{"formula": "Hf₅Fe₄Al", "sg": "P4/mmm, #123", "case": "point defect Zr_Hf (site 1 of 3), 1 in 20", "xc": "r²SCAN", "density of states within about 0.4 eV of the Fermi level [states/eV per atom]": 0.458, "spin polarisation near the Fermi level [%]": 37.26, "net spin moment of the cell [μB]": 5.008, "largest spin moment on one atom [μB]": 1.253}
{"formula": "Co2AlSi2", "sg": "P-3m1", "case": "Li substituting for Al, 11.1% Li", "xc": "r²SCAN", "density of states within about 0.4 eV of the Fermi level [states/eV per atom]": 0.393}
{"formula": "Hf₃ZrC₄", "sg": "Pm3̄m, #221", "xc": "mBEEF", "density of states within about 0.4 eV of the Fermi level [states/eV per atom]": 0.125}
{"formula": "Ca₃PdIn₃Ge₂", "sg": "P31m, #157", "case": "point defect Pd_Ge×, 27-atom cell", "xc": "HSE06", "density of states within about 0.4 eV of the Fermi level [states/eV per atom]": 0.282}
{"formula": "Hf₂Pd₉Bi", "sg": "P4/mmm, #123", "case": "point defect Bi_Pd× (site 1 of 4), 24-atom cell", "xc": "PBEsol", "density of states within about 0.4 eV of the Fermi level [states/eV per atom]": 0.322}
{"formula": "Ti₂TaRh₃", "sg": "P4/mmm, #123", "xc": "r²SCAN", "density of states within about 0.4 eV of the Fermi level [states/eV per atom]": 0.931}
{"formula": "YAu8Al4", "sg": "P-1", "case": "neutral Au-on-Al antisite, 26-atom cell", "xc": "PBEsol", "density of states within about 0.4 eV of the Fermi level [states/eV per atom]": 0.350}
{"formula": "K₂HfTaO₆", "sg": "Fm3̄m, #225", "case": "point defect Nᵢ×, 40-atom cell", "xc": "OFR2", "density of states within about 0.4 eV of the Fermi level [states/eV per atom]": 0.228}